| Crystal | Symmetry | Theory | Mean electron effective mass [m_e] |
|---|---|---|---|
| Hg2Au3AgO8 | P-1 | PBEsol | 1.32 |
| K2NaLiTe2 | P-4m2 | PBEsol | 0.22 |